Calculated properties

crystal; space group; case; method; d(Zr–B) of the most stretched bond at shear strain γ = 17.5% [Å]; d(Zr–B) of the most stretched bond at shear strain γ = 21% [Å]; d(Zr–B) of the most stretched bond at shear strain γ = 24.5% [Å]; d(Zr–B) of the most stretched bond at shear strain γ = 26.9% [Å]; d(Zr–B) of the most stretched bond at shear strain γ = 28% [Å]; d(Zr–B) of the most stretched bond at shear strain γ = 28.9% [Å]
ZrB2; P6/mmm; AlB2-type structure, in shear on (10-11) along [-12-10], other stresses relaxed; r2SCAN meta-GGA; 2.790; 2.848; 2.908; 2.951; 3.000; 3.056